First-principles data

MgSc5Cu3Ni3 (Imm2) / PET-OMat-S (machine-learned potential) / polycrystalline shear wave velocity 2.730 km/s / Debye temperature (elastic) 359.3 K
RbScCr2O8 (C2/m), neutral Sc vacancy, 48-atom cell, from the pure elements / GGA-PBEsol (remark: doubtful: the cell, or its vacuum, may be too small for this result) / formation enthalpy 13.4 eV
BaGaAl (P-6m2), (11-20) surface plane, 13.3 Å film / r²SCAN / theoretical E_g 0.0 eV
SrYAuSe3 (P21/m) / optB88-vdW / theoretical minimum direct band gap 0.394 eV
TiCu2Al (Fm-3m), Mn substituting for Al, 1 in 8 / TM / near-Fermi-level density of states (DOS, window half-width ≈ 0.4 eV) 0.461 states/eV per atom / spin polarization near E_F -14.95 % / total spin magnetic moment of the cell 4.085 Bohr magnetons / maximum spin magnetic moment on a single atom 3.585 Bohr magnetons
Ir (P63/mmc), (0001) surface, 15.5 Å film / HSE06 (remark: doubtful: it includes the strain energy of another functional's geometry) / γ_surf 2.9 J m-2
Ga2B4As3Sb3 (P3m1), neutral arsenic vacancy (VAs) (next to 1 B), 36-atom cell / PBEsol+D3(BJ) (remark: doubtful) / total spin magnetic moment of the cell 0.999 Bohr magnetons
MoCuAl4 (P4/mmm) / EAM (force field) (remark: doubtful: it relaxed to a cell whose proportions differ from the given one's by over 8%) / lowest optical phonon frequency at Γ (imaginary shown as negative) 76.68 1/cm
Ta5WRu4 (P4/mmm) / GGA-PBEsol / volume per atom 16 Å³/atom
RuIr8 (I4/mmm), (110) surface plane, 22.9 Å film / r²SCAN / γ_surf 3.1 J m-2
Cs2LiDyBr6 (P4/mmm) / PET-OMat-S (machine-learned potential) / compression modulus 15 GPa
Hf5N2 (P-1), bismuth-for-hafnium substitution (BiHf) (site 3 of 3), 1 in 20 / r²SCAN+D3(BJ)-ATM+SOC (remark: doubtful: it includes the strain energy of another functional's geometry) / ΔE_sub 3.8 eV
CaAg2IrF8 (P2/m), neutral silver vacancy (VAg), 36-atom cell, from the pure elements / r²SCAN (remark: doubtful) / formation enthalpy 1.0 eV
HoAu2 (I4/mmm), (100) surface plane, 3.7 Å film / GGA-PBEsol / E_vac − E_F 4.1 eV
ScHfRuCo (F-43m), (110) surface plane, 6.7 Å film / GGA-PBEsol / γ_surf 2.3 J m-2
Rh3Cu4 (I4/mmm) / r²SCAN+SOC / volume per atom 13 Å³/atom
ScTiSnN (P63mc) / OFR2 / near-Fermi-level density of states (DOS, window half-width ≈ 0.4 eV) 0.512 states/eV per atom
PdGaO2 (P63/mmc) / SevenNet-0 (machine-learned potential) / elastic constant C44 39.18 GPa / polycrystalline Poisson's ratio ν (Hill average) 0.338
PdAu4Ag4 (I4/mmm), (001) surface plane, 8.0 Å film / r²SCAN+D3(BJ) / theoretical E_g 0.0 eV
YScCS (P63mc) / PET-OMat-S (machine-learned potential) / lowest optical phonon frequency at Γ (imaginary shown as negative) 74.70 1/cm
In2GaAlAs4 (I-42m), neutral Ga-on-Al antisite, 40-atom cell, from the pure elements / LDA (remark: doubtful: it includes the strain energy of another functional's geometry) / formation enthalpy 0.4 eV
Au4In10Bi (P-1), neutral gold vacancy (VAu) (site 1 of 2), 30-atom cell, from the pure elements / PET-OMat-S (machine-learned potential) / formation enthalpy 1.0 eV
SrW2O6 (C2/m), neutral O vacancy (site 1 of 2), 27-atom cell / HSE06 / maximum atomic displacement in the host lattice 0.156 angstrom
V4FeGe3 (I4/mcm), (100) surface plane, 9.4 Å film / r²SCAN+rVV10 (remark: doubtful) / γ_surf 2.6 J m-2
TiWAs2 (Pmc21) / r²SCAN / a-axis lattice constant 3.421 angstrom / b-axis lattice constant 6.404 angstrom / unit-cell edge length c 6.094 angstrom / crystal density 9.489 g/cm³ / mean nearest-neighbour (NN) spacing 2.506 angstrom / mean interatomic distance between titanium and its 8 nearest neighbouring atoms 2.699 angstrom
MgRh3In2 (P-3m1), (10-10) surface, 7.7 Å film / HSE06 / near-Fermi-level density of states (DOS, window half-width ≈ 0.2 eV) 0.267 states/eV per atom
YAgS2 (P212121), arsenic-for-sulfur substitution (AsS) (site 2 of 2), 1 in 16 / HSE06 (remark: doubtful: it includes the strain energy of another functional's geometry) / ΔE_sub 2.7 eV
Ba4SrIn6 (P-6m2), neutral indium vacancy (VIn) (10-fold site), 33-atom cell, from the pure elements / PET-MAD-S 1.6 (machine-learned potential) / formation enthalpy 1.4 eV
MgZnS2 (P3m1) / GW (G₀W₀@r²SCAN) / theoretical minimum direct band gap 4.124 eV
Mn2Pd4MgBi (C2/m) / r²SCAN / magnetic moment per atom 1.1 μ_B/atom
AgCu2Al2 (P4/mbm) / r²SCAN+rVV10+SOC (remark: doubtful: it includes the strain energy of another functional's geometry) / E_form -0.1 eV per atom
Fe3As (Pm-3m), (111) surface plane, 6.2 Å film / GGA-PBEsol / γ_surf 1.4 J m-2